P at the (10-12)[1-210] symmetric tilt grain boundary in hcp Ru, substituting for Ru 2.9 Å from the boundary plane, one solute atom per 0.69 nm² / r²SCAN (remark: this method missed its lab check) / impurity segregation energy with respect to the substitutional position in bulk Ru (negative = attractive): -0.54 eV